[DFT-PBEsol] orthorhombic VRuCoPd (Pmmm, No. 47) (remark: without LO-TO splitting): ω_max(Γ) = 255 cm⁻¹
[SevenNet-l3i5 (machine-learned potential)] rhombohedral Mg2InVO6 (R3, No. 146) (remark: without LO-TO splitting): ω_max(Γ) = 684 cm⁻¹
[PET-OMAD-S (machine-learned potential)] V2GaB (P63/mmc) (remark: without LO-TO splitting): ω_max(Γ) = 774 cm⁻¹
[PET-OMat-S (machine-learned potential)] Sc3Fe2Au (P4/mmm) (remark: without LO-TO splitting): ω_max(Γ) = 273 cm⁻¹
[PET-MAD-S 1.6 (machine-learned potential)] hexagonal Ta6CuP2 (P-62m, No. 189) (remark: without LO-TO splitting): ω_max(Γ) = 347 cm⁻¹
[MACE-MPA-0 (machine-learned potential)] BaAl2HfO6 (P4/mmm) (remark: without LO-TO splitting): ω_max(Γ) = 842 cm⁻¹
[DFT-PBEsol] tetragonal MnAuIn (I4mm, No. 107) (remark: without LO-TO splitting): ω_max(Γ) = 186 cm⁻¹
[EAM (force field)] orthorhombic Ta4Au (Fmmm, No. 69) (remark: doubtful: it relaxed to a cell whose proportions differ from the given one's by over 8%; without LO-TO splitting): ω_max(Γ) = 162 cm⁻¹
[SevenNet-0 (machine-learned potential)] orthorhombic In2Al2B3N7 (Imm2, No. 44) (remark: without LO-TO splitting): ω_max(Γ) = 1047 cm⁻¹
[rev-vdW-DF2] monoclinic InB3N4 (Cm, No. 8) (remark: without LO-TO splitting): ω_max(Γ) = 1360 cm⁻¹
[DFT-PBEsol] Cu2HgSiS2Se2 (Fmm2) (remark: without LO-TO splitting): ω_max(Γ) = 458 cm⁻¹
[DFT-PBEsol] orthorhombic Ga2BN3 (Imm2, No. 44), at 7.5 gigapascals (remark: without LO-TO splitting): ω_max(Γ) = 950 cm⁻¹
[SevenNet-l3i5 (machine-learned potential)] trigonal AuSnSb (P3m1, No. 156) (remark: without LO-TO splitting): ω_max(Γ) = 99 cm⁻¹
[DFT-PBEsol] tetragonal K2CaH4 (I4/mmm, No. 139) (remark: without LO-TO splitting): ω_max(Γ) = 1287 cm⁻¹
[DFT-PBEsol] orthorhombic TaCr5 (Cmmm, No. 65) (remark: without LO-TO splitting): ω_max(Γ) = 333 cm⁻¹
[PET-OMat-S (machine-learned potential)] VRuCoCd (P4mm) (remark: without LO-TO splitting): ω_max(Γ) = 260 cm⁻¹
[PET-MAD-S 1.6+D3(BJ) (machine-learned potential)] triclinic C4H15B11Br6Pb (P-1, No. 2) (remark: without LO-TO splitting): ω_max(Γ) = 3191 cm⁻¹
[DFT-HSE06] orthorhombic Li2SiTe3 (Imm2, No. 44) (remark: without LO-TO splitting): ω_max(Γ) = 405 cm⁻¹
[SevenNet-0 (machine-learned potential)] trigonal Zr6C2N (P-31m, No. 162) (remark: without LO-TO splitting): ω_max(Γ) = 576 cm⁻¹
[DFT-PBEsol] rhombohedral CdZnTe2 (R3m, No. 160), -1% biaxial strain parallel to (0001) (remark: without LO-TO splitting): ω_max(Γ) = 179 cm⁻¹
[r²SCAN+D3(BJ)] CI2OS (P21/c) (remark: without LO-TO splitting): ω_max(Γ) = 1820 cm⁻¹
[DFT-PBEsol] orthorhombic B3AlP3As (Pmm2, No. 25) (remark: without LO-TO splitting): ω_max(Γ) = 735 cm⁻¹
[DFT-PBEsol] cubic MnIrCoGe (F-43m, No. 216) (remark: without LO-TO splitting): ω_max(Γ) = 251 cm⁻¹
[DFT-r2SCAN] tetragonal Ag4SnSb (P4mm, No. 99) (remark: without LO-TO splitting): ω_max(Γ) = 142 cm⁻¹
[MACE-MPA-0 (machine-learned potential)] monoclinic Zr2MoSi2 (C2/m, No. 12) (remark: without LO-TO splitting): ω_max(Γ) = 472 cm⁻¹
[SevenNet-0 (machine-learned potential)] HfCuIn (P-62m) (remark: doubtful: it relaxed to a cell whose proportions differ from the given one's by over 8%; without LO-TO splitting): ω_max(Γ) = 200 cm⁻¹
[DFT-PBEsol] monoclinic K3NaAu2As2 (Pm, No. 6) (remark: without LO-TO splitting): ω_max(Γ) = 220 cm⁻¹
[MACE-MPA-0 (machine-learned potential)] La2CoLiC (P4/mmm) (remark: without LO-TO splitting): ω_max(Γ) = 713 cm⁻¹
[SevenNet-l3i5 (machine-learned potential)] rhombohedral MgCoSn2O6 (R3, No. 146) (remark: without LO-TO splitting): ω_max(Γ) = 582 cm⁻¹
[DFT-PBEsol] orthorhombic V2WSi6 (C222, No. 21) (remark: without LO-TO splitting): ω_max(Γ) = 450 cm⁻¹
[SevenNet-l3i5 (machine-learned potential)] orthorhombic V2FeC2 (Cmc2_1, No. 36) (remark: without LO-TO splitting): ω_max(Γ) = 677 cm⁻¹
[SevenNet-0+D3(BJ) (machine-learned potential)] orthorhombic Ag2POF5 (Imm2, No. 44) (remark: without LO-TO splitting): ω_max(Γ) = 947 cm⁻¹